{"compound": "hydroxyl-terminated monoclinic HfO2 (-111) (terminal OH: 2.3 nm⁻², bridging OH: 2.3 nm⁻², H2O: 2.3 nm⁻²)", "system": "F atom (bonded to Mo, and to Hf of the surface; accepting an H bond from O; F-Mo 2.12 Å, F-surface Hf 2.16 Å; one of 2 alike) of intact adsorbed MoF6, surface concentration Γ = 0.76 nm⁻²", "method": "r2SCAN on r2SCAN+rVV10 geometries", "remark": "a bond of the surface opens", "Bader atomic charge q(F) in the electronic ground state [e]": -0.71, "Bader charge on F in the core-hole state, including the charge of the hole [e]": -0.02, "increase in the adsorbate's Bader electron population with the core hole (an overestimate of the charge transfer)": 0.26, "initial-state F 1s CLS range over like atoms (max − min) [eV]": 0.21}